DFT results

At the DFT-PBEsol level, ordered InAs0.6Sb0.4 (R3m, rhombohedral) shows a unit cell dimension a of 4.432 Å and a c-axis lattice parameter of 54.27 Å.